Simulation summary

HSE06 + spin-orbit coupling run on Ca3Ga2N4 (C2/c), electrons in the conduction band finished: highest power factor normalised by the relaxation time at 300 K = 2.1 ×10¹⁰ W/(m K² s), highest power factor normalised by the relaxation time at 600 K = 6.2 ×10¹⁰ W/(m K² s), highest power factor normalised by the relaxation time at 900 K = 15 ×10¹⁰ W/(m K² s)
r2SCAN+U run on Ba2TaWO6 (Fm-3m), at 600 K finished: median mean free path of heat-carrying phonons = 10 nm, median heat-carrier speed = 2.8 km/s, median τph (heat carriers) = 4.1 ps